Calculated properties

formula & space group & case & functional & result & measured \\
\hline
rock-salt zirconium nitride & - & -1.5% (001) biaxial strain & PBE & calculated density 7.372 g/cm3; average distance from each atom to its closest neighbor 2.264 angstrom; shortest center-to-vertex distance in the Zr coordination polyhedron 2.264 angstrom; longest center-to-vertex distance in the Zr coordination polyhedron 2.313 angstrom; strain along the (001) plane normal 0.642 % & unstrained ZrN (NaCl type, Fm-3m): density 7.349 g/cm³ (X-ray density) \\
Sc$_2$PbSnO$_6$ & R$\bar{3}$, #148 & - & PBE & calculated density 5.831 g/cm3; average distance from each atom to its closest neighbor 2.111 angstrom; unit-cell parameter a 5.738 angstrom; c lattice constant 15.33 angstrom; ⟨d⟩ from the Sc site to its 6 NNs 2.175 angstrom & - \\
PbCaVO$_4$ & I4mm, #107 & - & PBEsol & calculated density 6.853 g/cm3; average distance from each atom to its closest neighbor 2.057 angstrom; unit-cell parameter a 3.745 angstrom; c lattice constant 12.52 angstrom; ⟨d⟩ from the Pb site to its 9 NNs 2.663 angstrom & - \\
BiTaS$_4$ & P$\bar{6}$m2, #187 & - & PBE+D3(BJ) & calculated density 6.733 g/cm3; average distance from each atom to its closest neighbor 2.613 angstrom; unit-cell parameter a 3.459 angstrom; c lattice constant 12.33 angstrom; ⟨d⟩ from the Ta site to its 6 NNs 2.509 angstrom & - \\
zinc-blende GaSb & F-43m & +2% biaxial strain in the (001) plane & PBEsol & calculated density 5.456 g/cm3; average distance from each atom to its closest neighbor 2.666 angstrom; shortest center-to-vertex distance in the Sb coordination polyhedron 2.666 angstrom; longest center-to-vertex distance in the Sb coordination polyhedron 2.666 angstrom; strain along the (001) plane normal -1.849 % & unstrained GaSb (cubic, F-43m): density 5.61 g/cm³ \\
Nb4AsP3 & Cc & Cc order with 50% unlike pairs & PBE & calculated density 6.834 g/cm3; average distance from each atom to its closest neighbor 2.548 angstrom; unit-cell parameter a 9.550 angstrom; unit cell dimension b 9.550 angstrom; c lattice constant 6.226 angstrom; lattice angle β of the conventional cell 112.6 degrees & - \\
ZrSiN$_2$O & Cm, #8 & - & PBE & calculated density 3.721 g/cm3; average distance from each atom to its closest neighbor 1.786 angstrom; unit-cell parameter a 5.544 angstrom; unit cell dimension b 9.889 angstrom; c lattice constant 5.394 angstrom; lattice angle β of the conventional cell 99.66 degrees & - \\
ordered Sn$_{1.5}$Si$_{1.5}$N$_4$ & P$\bar{6}$, #174 & - & r2SCAN & calculated density 4.989 g/cm3; average distance from each atom to its closest neighbor 1.817 angstrom; unit-cell parameter a 8.217 angstrom; c lattice constant 3.145 angstrom; ⟨d⟩ from the Sn site to its 4 NNs 2.018 angstrom & - \\
Ca$_2$VPtO$_6$ & C2/m, #12 & - & PBEsol & calculated density 6.442 g/cm3; average distance from each atom to its closest neighbor 2.030 angstrom; unit-cell parameter a 9.839 angstrom; unit cell dimension b 3.046 angstrom; c lattice constant 7.263 angstrom; lattice angle β of the conventional cell 91.06 degrees & - \\
PbHgSeTe & R3m & - & PBEsol & calculated density 9.195 g/cm3; average distance from each atom to its closest neighbor 2.967 angstrom; unit-cell parameter a 4.311 angstrom; c lattice constant 20.68 angstrom; ⟨d⟩ from the Hg site to its 6 NNs 2.962 angstrom & - \\
WRe$_3$S$_4$Te$_4$ & P3m1, #156 & - & rVV10 & calculated density 8.725 g/cm3; average distance from each atom to its closest neighbor 2.600 angstrom; unit-cell parameter a 3.362 angstrom; c lattice constant 26.86 angstrom; ⟨d⟩ from the Re site to its 6 NNs 2.643 angstrom & - \\
ZnHg$_5$S$_6$ & Pm, #6 & - & PBE & calculated density 6.803 g/cm3; average distance from each atom to its closest neighbor 2.512 angstrom; unit-cell parameter a 7.228 angstrom; unit cell dimension b 4.159 angstrom; c lattice constant 10.24 angstrom; lattice angle β of the conventional cell 90.24 degrees & - \\